gaseous SiHClI2, name: chlorodiiodosilane by binary-encounter-Bethe (BEB) theory on Hartree-Fock orbitals with an ωB97M-V threshold (remark: not checked against measurements) => total electron-impact ionization cross section at 70 eV 16.0 Å², total electron-impact ionization cross section at 100 eV 14.8 Å², total electron-impact ionization cross section at 200 eV 10.9 Å², total electron-impact ionization cross section at 500 eV 6.00 Å², total electron-impact ionization cross section at 1000 eV 3.55 Å²
reconstructed fluorinated wurtzite ZnO(10-10) surface bearing F, after adsorption of 6.0 HF molecules per nm², 1.34 nm² cell by r2SCAN+rVV10 (remark: a rebuilt layer, which a real surface needn't reach) => mean Bader charge before the modification (surface O bonded to 1 H of the added atoms) -1.27 e, mean Bader charge after the modification (surface O bonded to 1 H of the added atoms) -1.25 e, mean length of the intact back bonds to Zn before the modification (surface O bonded to 1 H of the added atoms) 1.968 Å, mean length of the intact back bonds to Zn after the modification (surface O bonded to 1 H of the added atoms) 1.985 Å
GaN (P6_3mc, #186), As substituting for N at a mixed (a+c) threading dislocation, Burgers vector 1/3⟨11-23⟩, line along [0001], glide plane (1-100), lowest core structure found, one defect per 10.4 Å of line by r²SCAN => distance from As to its nearest atom (at the core, charge 0) 2.02 Å, Löwdin charge of As (at the core, charge 0) 0.21 e, distance of its best site from the core's centre (charge 0) 3.6 Å, excess Voronoi volume of its best site in the clean core (charge 0) 15.9 %
shorted metal-ferroelectric-metal structure of Pca2_1 Hf0.5Zr0.5O2(111) with Co(0001) as top and bottom electrodes, 6 cation planes thick, ordered alloy, hcp Co strained to fit the film, abrupt single-domain model, polarization counted from cubic fluorite by r2SCAN+rVV10 (remark: this method missed its lab check; includes any change in the interface's bonding) => change in the electron barrier on polarization switching (pointing away from the electrode minus toward it) 0.01 eV, change in the electron barrier on polarization switching (pointing away from the electrode minus toward it, scaled to a thick film) 0.01 eV, effective screening length 0.002 Å
F⁻ attack on a Ge(OH)3-OGe(OH)3 cluster representing GeO2 with Ge–O bond rupture in aqueous medium, 3 further explicit waters, etchant at 1 mol/L, an alternative to the lowest path found, associative path by PBE0-D3(BJ)/SMD//B3LYP-D4 (remark: this method missed its lab check) => Gibbs energy barrier at 25 °C (largest rise from the reactants or any minimum reached first) 59.3 kJ/mol
Nb5Pd4P4 (I4/m, #87), r2SCAN structure by r2SCAN + Boltzmann transport with a constant relaxation time (remark: this method missed its lab check on Hall coefficients for a constant mean free path) => ordinary weak-field Hall coefficient at 295 K (negative if electron-like) (field along a) 0.814 ×10⁻¹⁰ m³/C, ordinary weak-field Hall coefficient at 295 K (negative if electron-like) (field along c) 9.97 ×10⁻¹⁰ m³/C, ordinary weak-field Hall coefficient at 295 K (negative if electron-like) (averaged over directions) 3.87 ×10⁻¹⁰ m³/C
Nb2SnC MAX phase, r2SCAN structure by LAK => product ρλ of resistivity and mean free path (constant mean free path, along a) 9.93 ×10⁻¹⁶ Ω m², product ρλ of resistivity and mean free path (constant mean free path, along c) 18.6 ×10⁻¹⁶ Ω m², product ρλ of resistivity and mean free path (constant mean free path, from the conductivity's mean over directions) 11.8 ×10⁻¹⁶ Ω m²
Al in place of one Co atom 3.0 Å below the Co/Si-terminated CoSi(100) surface by r2SCAN+rVV10 on rescaled rev-vdW-DF2 geometries (remark: the same calculation in rev-vdW-DF2 missed its lab check on pure metals; the slab may have a lower magnetic state; the clean slab may be magnetic) => substitution energy (Al taken from solid Al, Co returned to ferromagnetic solid Co) 1.13 eV
rs-AlN with 12.5 cation% Be and 12.5 cation% Si, stress-free, one quasi-random Al36Be6Si6N48 cell by r2SCAN+rVV10 (remark: not checked against measurements) => lattice constant a 3.991 Å
gaseous TiOCl, name: chlorooxotitanium by r2SCAN-D4//ωB97X-D3(BJ) (remark: not checked against measurements; an electronic state is unsure) => anion vertical detachment energy 1.66 eV
initially adsorbate-free Cu(111) slab with Br added at an areal density of 9.1 nm⁻², recoil ejection of Br from the surface, kick along the outward normal to the Br atom, which has 1 Br-Cu bond to the surface and is outermost, 0.66 nm² cell at 0 K, one trajectory after a recoil of 2.922 eV by r2SCAN molecular dynamics => greatest force pulling the Br back 1.48 eV/Å, rise of the Br at the greatest force 0.57 Å, angle of its flight from the normal (as the Br comes clear) 24 degrees, kinetic energy of its lateral motion (as the Br comes clear) 0.07 eV, kinetic energy of the slab (as the Br comes clear) 0.30 eV, largest displacement in the slab (as the Br comes clear) 0.60 Å
amorphous In-Ga-Zn-O (In:Ga:Zn = 2:1:1), O atom (bonded to 1 In and 2 Zn; 3.00 Å from the defect) at interstitial H (charge -1; as a hydroxyl; nearest metals Ga at 2.3 Å, Ga at 2.4 Å, Zn at 2.6 Å, Zn at 2.6 Å and Zn at 2.6 Å) by r²SCAN (remark: such values missed their lab check; a learned potential made the glass; it may ionize in a larger cell; metals trap two of the electrons, and in HSE06 such forms are almost never as stable as charge +1) => quadrupole coupling C_Q of ¹⁷O 2.83 MHz, field-gradient asymmetry η 0.60
[Si(C6H5O2)(OH)3](aq), tetrahedral, singlet, ligand bound by 1 phenolic O, protonated at phenolic O; ligand, in any protonation state: catecholate by B3LYP-D4/C-PCM with no outer waters => bond length from Si to the ligand's phenolic O 1.644 Å, shortest bond length from Si to hydroxide 1.628 Å, longest bond length from Si to hydroxide 1.636 Å
gaseous SiHBr2, name: dibromosilyl radical by ωB97M-V//ωB97X-D3(BJ) => adiabatic ionization energy 7.55 eV
aqueous cleavage of the Zn-O bond of Zn(OH)(H2O)2-OZn(OH)(H2O)2 (a cluster model of an oxide of In, Ga, Zn or Sn, such as IGZO or ITO) by NH2OH (by its O), 3 further explicit waters, etchant at 1 mol/L, a path on which the metal first binds the new group by ωB97M-V/SMD//B3LYP-D4 (remark: this method missed its lab check; includes the metal's uptake of water; the metal may hold too few waters; forms with a further bridge, which can be much lower, were left out) => Gibbs energy of the reactant complex relative to the separated reactants (25 °C) -8.4 kJ/mol, Gibbs energy of the first transition state relative to the separated reactants (Zn-O forms, 25 °C) 16.3 kJ/mol, Gibbs energy of the intermediate relative to the separated reactants (with the bond whole and a new group other than water on the metal, 25 °C) -8.1 kJ/mol, Gibbs energy of the second transition state relative to the separated reactants (Zn-O breaks, 25 °C) 29.9 kJ/mol, Gibbs energy of the product complex relative to the separated reactants (25 °C) 15.1 kJ/mol
α-quartz SiO2 (P3221), interstitial O, charge -1, spin 1/2, about C1 symmetry, nucleus: O with 2 Si at 1.60 Å, 2.73 Å from the atom with the most spin by PBEsol on HSE06 geometries => isotropic ¹⁷O hyperfine coupling a -7.76 MHz, axial ¹⁷O hyperfine coupling b (A∥ = a + 2b) -2.28 MHz, quadrupole coupling eQVzz/h of ¹⁷O -5.35 MHz, net spin on the atom (in its Voronoi cell) 0.014 electrons